First-principles data

| crystal | symmetry | method | density-of-states mass of conduction electrons [mₑ] | effective density of states at the conduction band edge at 300 K [cm⁻³] | spacing of the two lowest CBs [eV] | hole effective mass [mₑ] | hole density-of-states effective mass [mₑ] | valence-band effective DOS at 300 K [cm⁻³] |
|---|---|---|---|---|---|---|---|---|
| YIrZn4 | F-43m, No. 216 | r2SCAN | 3.5 | 1.6e+20 | 0.36 | 0.18 | 0.63 | 1.2e+19 |
| (NF4)(BF4) | Pbcm | r2SCAN+rVV10 | 3.8 | 1.9e+20 | 0.03 | 42 | 28 | 3.7e+21 |